The reaction [C8H17O3P]H* + RuO4 → [C8H17O3P]ORuO2(OH)* at a full inhibitor layer of octylphosphonic acid (bound by OctPO3H2 + OH* → PC8H18O3* + H2O; 4.1 per nm²), less one molecule per cell, on amorphous SiO2 surface bearing 4.1 OH groups per nm² (at a gas pressure of 10 Pa, in a 1.45 nm² simulation cell) was studied in transition-state theory on optB88-vdW//r²SCAN+rVV10 (remark: not checked against measurements; an unconfirmed saddle; one patch of a glass that a learned potential made; the reference layer relaxed to a lower form; the slab has a lower form; with estimated vibrations), where its Arrhenius activation energy referenced to the adsorbed state at 250 °C equals 1.15 eV, its log10[k(250 °C)/s⁻¹] for the adsorbed precursor state reacting equals 1.0, its log10 kr (reverse reaction, kr in s⁻¹) at 250 °C equals -1.7 and its decadic logarithm of the reaction probability per incident molecule at 250 °C equals -9.8. Within transition-state theory on ωB97M-V//r²SCAN+rVV10, the reaction N-H* + HfCp(OMe)3 → N-Hf(C5H5)(OMe)2* + MeOH (HfCp(OMe)3 = (cyclopentadienyl)trimethoxohafnium) at a full inhibitor layer of acetic acid (bound by AcOH + NH2* → C2H3O2* + NH3; 4.3 per nm²), less one molecule per cell, on amorphous Si3N4, surface groups: 4.3 NH2/nm² + 4.3 NH/nm² (at a gas pressure of 10 Pa, in a 1.16 nm² simulation cell) (remark: not checked against measurements; its edge-sharing tetrahedra may be unusually reactive; one patch of a glass that a learned potential made; the slab has a lower form; with estimated vibrations) is found to have an Arrhenius activation energy referenced to the adsorbed state at 250 °C of 0.83 eV, a log10[k(250 °C)/s⁻¹] for the adsorbed precursor state reacting of -0.1, a log10 kr (reverse reaction, kr in s⁻¹) at 250 °C of 10.1 and a decadic logarithm of the reaction probability per incident molecule at 250 °C of -8.5.